Simulation summary

At the PET-OMAD-S (machine-learned potential) level, La4AgAuSn4 (Cm, #8) shows a bulk modulus of 63 GPa.
At the r²SCAN level, Nb7Mn (I4/mmm, #139) shows a bulk modulus of 183 GPa.